Simulation summary

O8 P2 Pa1 Rb1 (space group P-3, no. 147)
functional: r2SCAN
electron density-of-states effective mass: 45 m0
effective conduction band density of states (300 K): 7.7e+21 cm⁻³
energy distance from the lowest conduction band to the next: 0.37 eV
effective mass of holes: 4.1 m0
m*_DOS,h: 7.4 m0
effective DOS N_v (T = 300 K): 5.1e+20 cm⁻³